With r2SCAN+rVV10, we obtain for triclinic C₁₄H₈Mn₂MoN₁₂ (P1̄) a heat of formation of 0.05 eV atom⁻¹. Calculations on orthorhombic La₁₂AlGe₅ (Immm) with r²SCAN yield a heat of formation of -0.61 eV atom⁻¹. Calculations on triclinic C₁₆H₂₄Cu₃N₂O₂₂ (P1̄) with r2SCAN+rVV10 yield a heat of formation of -0.68 eV atom⁻¹. Calculations on rhombohedral RbNaCa₂I₆ (R3) with r2SCAN+rVV10 yield a heat of formation of -1.71 eV atom⁻¹.